DFT results

Calculations on ThSbSe [No. 129] with r²SCAN yield a phonon-limited resistivity at 300 K along the best direction of 14.39 μΩ cm, a ratio of the highest to the lowest resistivity by direction of 18.28, a phonon-limited resistivity at 77 K by Ziman's formula in r2SCAN of 4.10 μΩ cm, a rise of the phonon-limited resistivity with temperature at 300 K in r2SCAN of 0.35 % per K, a Drude lifetime of the electrons at 300 K in r2SCAN of 11.7 fs and a plasma energy in r2SCAN of 4.47 eV.